formula; space group; method; result; lab value
KLiAl₂S₄; I4̄, no. 82; r2SCAN; "density 2.09 g/cm³; energy above competing phases 95 meV/atom; cohesive energy 4.09 eV/atom"; -
K₂LiRhCl₆; C2/m, no. 12; r2SCAN+rVV10; "density 2.83 g/cm³; energy above competing phases -7 meV/atom; cohesive energy 3.46 eV/atom"; -
Nb₂Se₃S; P3m1, no. 156; r2SCAN+rVV10; "density 5.82 g/cm³; energy above competing phases 8 meV/atom; cohesive energy 5.18 eV/atom; states at Fermi level 0.40 per eV per atom"; -
ThNiP; P2₁3, no. 198; r2SCAN; "density 9.64 g/cm³; cohesive energy 5.71 eV/atom; states at Fermi level 0.568 per eV per atom"; -
double perovskite Sr₂CrSbO₆; C2/m, no. 12; r2SCAN+U; "density 6.03 g/cm³; energy above competing phases -35 meV/atom"; -
NbNiB; Pnma, no. 62; r2SCAN; "density 8.21 g/cm³; energy above competing phases -14 meV/atom; cohesive energy 6.38 eV/atom; states at Fermi level 0.13 per eV per atom"; -
CuGa; Pm3̄m, no. 221; r2SCAN+rVV10; "density 8.29 g/cm³; energy above competing phases 156 meV/atom; cohesive energy 3.54 eV/atom; states at Fermi level 0.32 per eV per atom"; -
Dy₂GeTe; I4₁/amd, no. 141; PBE; "density 7.92 g/cm³; energy above competing phases 40 meV/atom; states at Fermi level 0.16 per eV per atom"; -
Cs₄PtGe₄; I4̄, no. 82; PBE; "density 4.28 g/cm³; energy above competing phases 0 meV/atom; cohesive energy 2.86 eV/atom"; -
Cs₂PtHg; Fm3̄m, no. 225; r2SCAN+rVV10; "density 7.78 g/cm³; energy above competing phases 179 meV/atom; cohesive energy 2.15 eV/atom"; -
Ra2LuTaO6; Fm-3m; r2SCAN; "density 9.88 g/cm³; energy above competing phases -96 meV/atom; cohesive energy 6.64 eV/atom"; -
ThGeF₈; Cmcm, no. 63; r2SCAN+rVV10; "density 4.99 g/cm³; energy above competing phases 20 meV/atom; cohesive energy 5.24 eV/atom"; -
TaMoN₂; P6₃/mmc, no. 194; PBE; "density 12.03 g/cm³; energy above competing phases 31 meV/atom; cohesive energy 7.00 eV/atom; states at Fermi level 0.29 per eV per atom"; -
LiY₂PO₆; P2₁/c, no. 14; r2SCAN; "density 5.20 g/cm³; energy above competing phases 172 meV/atom; cohesive energy 6.15 eV/atom"; -
CaPt; Pm-3m; r2SCAN; "density 9.39 g/cm³; cohesive energy 4.80 eV/atom; states at Fermi level 0.24 per eV per atom"; -
Zr₂RuPtSb₂; I4̄2d, no. 122; r2SCAN; "density 9.41 g/cm³; energy above competing phases -155 meV/atom; cohesive energy 5.77 eV/atom"; -
Rb2Mn3Cl12; P-4; PBE; "density 2.52 g/cm³; energy above competing phases 86 meV/atom; cohesive energy 2.97 eV/atom; states at Fermi level 0.17 per eV per atom"; -
V₅Mo₃CrSn; Cm, no. 8; PBE; "density 8.12 g/cm³; energy above competing phases 20 meV/atom; cohesive energy 5.38 eV/atom; states at Fermi level 0.82 per eV per atom"; -
MnPbAs; P4/nmm, no. 129; r2SCAN; "density 7.94 g/cm³; cohesive energy 3.16 eV/atom; states at Fermi level 0.348 per eV per atom"; -
IrTeI; Pnma, no. 62; r2SCAN+rVV10; "density 8.57 g/cm³; cohesive energy 4.06 eV/atom"; -
half-Heusler ZrIrSb; -; r2SCAN+D3; "density 10.75 g/cm³; energy above competing phases -334 meV/atom"; -
GdBiCr₂O₆; Pmc2₁, no. 26; r2SCAN; "density 8.25 g/cm³; energy above competing phases 11 meV/atom; cohesive energy 5.53 eV/atom"; -
Cr3Ga; R-3m; r2SCAN+rVV10; "density 7.16 g/cm³; cohesive energy 3.63 eV/atom"; -
Na2CdH4; Fd-3m; r2SCAN; "density 2.89 g/cm³; energy above competing phases 44 meV/atom; cohesive energy 1.92 eV/atom"; -
double perovskite Ba₂ScTaO₆; -; PBE; "density 6.96 g/cm³; cohesive energy 6.67 eV/atom"; -
Bi₃CuTe₄Br₂; P31m, no. 157; r2SCAN+rVV10; "density 6.62 g/cm³; energy above competing phases 55 meV/atom; cohesive energy 2.82 eV/atom"; -
PaOBrF₂; C2/m, no. 12; r2SCAN+rVV10; "density 5.70 g/cm³; cohesive energy 5.97 eV/atom"; -
KAg₂VS₄; I4̄2m, no. 121; PBE; "density 3.69 g/cm³; energy above competing phases 36 meV/atom; cohesive energy 3.60 eV/atom"; -
LiPd₂Pb; Fm3̄m, no. 225; r2SCAN; "density 10.66 g/cm³; cohesive energy 3.58 eV/atom; states at Fermi level 0.40 per eV per atom"; -
CsBe₂H₃Cl₂; P321, no. 150; r2SCAN+rVV10; "density 2.38 g/cm³; cohesive energy 3.19 eV/atom"; -
TlSe; R-3m; r2SCAN; "density 8.41 g/cm³; energy above competing phases 41 meV/atom; cohesive energy 2.64 eV/atom; states at Fermi level 0.18 per eV per atom"; TlSe (tetragonal, I4/mcm): density = 8.2 g/cm³
Mn₂FeIr₅B₂; P4/mbm, no. 127; r2SCAN; "density 15.05 g/cm³; energy above competing phases -54 meV/atom; cohesive energy 6.30 eV/atom; states at Fermi level 0.35 per eV per atom"; -